Calculated properties

compound & system & functional & remark & shortest Al–O bond length [Å] & largest bonded Al–O distance [Å] & r(Al_surf–O_ads) [Å] \\
\hline
amorphous Al₂O₃ with a surface OH density of 7.2 nm⁻² & surface Al atom (bonded to 4 O, and to O of the adsorbate; 1.2 Å below the adsorbate-free surface's top heavy atom) beside adsorbed atomic O, adsorbate coverage of 0.90 per nm² & r2SCAN+rVV10 & one small patch, and a learned potential made the glass; the surface is metastable, as it has a lower form; at best metastable, as a reacted form is lower; a bond of the surface opens & 1.73 & 1.94 & 1.93 \\